BH3* + F* → BH2* + HF* step on the (0001) surface of Ru
functional: rev-vdW-DF2
remark: this method missed its lab check
activation barrier with respect to the separately adsorbed reactants: 1.08 eV

CHCHCO* + O* → CCHCO* + OH* step on the (111) surface of Rh
functional: RPBE//rev-vdW-DF2
activation barrier with respect to the separately adsorbed reactants: 1.40 eV